| Compound | Space group | Theory | r2SCAN gap without SOC [eV] |
|---|---|---|---|
| SrCeAs2 | P6_3/mmc, #194 | r2SCAN meta-GGA | 0.68 |